Computed values

[r2SCAN+rVV10] tetragonal Sc2ZrInO (space group P4/mmm): mean density of states in a window of roughly ±0.4 eV centred on E_F = 0.698 states/eV per atom
[DFT (LDA)] In4Ga2As3Sb3 (space group P3m1), -1% uniaxial strain along [1-100]: calculated bandgap energy = 0.00 eV
[optB86b-vdW] tetragonal Zr6Ti4AgPd (space group I4/mmm) (remark: doubtful: it includes the strain energy of another functional's geometry): E_form = -0.10 eV per atom
[DFT-HSE06] monoclinic In5Al3As8 (space group Cm) (remark: without LO-TO splitting): highest optical phonon frequency at Γ = 357 cm⁻¹
[rVV10] rhombohedral TiSnPtS6 (space group R3): volume per atom = 21.4 Å^3/atom
[r2SCAN+D3(BJ)] monoclinic BeZn5SSe5 (space group Pm), external pressure of 1.5 GPa: average ε_∞ = 6.097, n_∞ (orientational average) = 2.469
[DFT-r2SCAN] orthorhombic Rb2Li2CaZnSe4 (space group C222), under +2.25% shear between [010] and [001]: mean nearest-neighbor separation = 2.763 Å, distance from selenium to the closest atom in its first coordination shell = 2.497 Å, maximum distance from Se to its first-shell neighbors = 2.779 Å
[DFT-r2SCAN] tetragonal AuPt2Zn (space group I-4m2) (remark: doubtful: differences from other cells or methods may come from unequal k-meshes, smearings or other settings; without LO-TO splitting): highest optical phonon frequency at Γ = 173 cm⁻¹
[DFT-HSE06] In3AlBi4 (space group R3m): mean density of states in a window of roughly ±0.2 eV centred on E_F = 0.034 states/eV per atom
[PBEsol+DMFT] hexagonal PdTe, -0.5% (0001) biaxial strain: calculated bandgap energy = 0.00 eV; vs experiment: unstrained PdTe (NiAs type, P63/mmc): band gap 0 eV (a metal, no gap)
[DFT-r2SCAN] tetragonal WCo2Ni (space group I4/mmm): volume per atom = 11.4 Å^3/atom
[DFT-PBEsol] rhombohedral Au3Al (space group R-3m): volume per atom = 16.7 Å^3/atom